## MnRuAuAl (space group F-43m)
hybrid DFT (HSE06) results
N(E) within ~0.2 eV of EF: 0.228 states/eV per atom
spin polarisation of the electronic states near the Fermi level: 79.74 %
maximum site-projected spin moment: 4.229 Bohr magnetons

## ordered Sn0.5Ge2.5Pb (space group Cmm2)
DFT (r2SCAN) results
N(E) within ~0.2 eV of EF: 0.101 states/eV per atom

## MnP-type PdSi (space group Pnma), -1.2% isotropic strain within the (100) plane
DFT-PBEsol results
N(E) within ~0.2 eV of EF: 0.278 states/eV per atom
mean in-plane stress (negative in compression): -3.041 GPa

## Hf3InTi2 (space group Cmmm), pressure: 1.5 GPa
MS-PBEl results
N(E) within ~0.2 eV of EF: 1.235 states/eV per atom

## Ti4RhAu3 (space group I4/mmm)
HSE12 results
N(E) within ~0.2 eV of EF: 0.787 states/eV per atom

## SrCaRh4Sn4 (space group Cmmm), -1.5% uniaxial strain along [001]
TM results
N(E) within ~0.2 eV of EF: 0.397 states/eV per atom

## Ir2Ni2V (space group C2/m)
hybrid DFT (HSE06) results
remark: doubtful: the average over energy may be far from the value at the Fermi level itself, and can even change the other way
N(E) within ~0.2 eV of EF: 0.659 states/eV per atom

## LaIr2In2 (space group I4/mmm)
DFT-PBEsol results
N(E) within ~0.2 eV of EF: 0.544 states/eV per atom
elastic stiffness constant C11: 126.8 GPa
elastic stiffness constant C12: 108.5 GPa
elastic stiffness constant C13: 100.3 GPa
elastic stiffness constant C33: 170.6 GPa
elastic stiffness constant C44: -1.29 GPa

## Co2GaGe2 (space group P-3m1)
DFT (LDA) results
N(E) within ~0.2 eV of EF: 0.316 states/eV per atom

## ZrTaSeTe3 (space group P3m1)
HSE06+D3(BJ) results
N(E) within ~0.2 eV of EF: 0.407 states/eV per atom

## AlSiW6 (space group Pm-3)
DFT-PBEsol results
N(E) within ~0.2 eV of EF: 0.439 states/eV per atom
isotropic shear modulus μ (Hill approximation): 153.0 GPa
Young's modulus (Voigt–Reuss–Hill average): 388.8 GPa
elastic stiffness constant C11: 558.5 GPa
elastic stiffness constant C12: 143.7 GPa
elastic stiffness constant C44: 124.6 GPa

## K2O6RuZr (space group Fm-3m)
hybrid DFT (HSE06) results
remark: doubtful: a missing or small moment may come from starting with too little spin, or none
N(E) within ~0.2 eV of EF: 0.421 states/eV per atom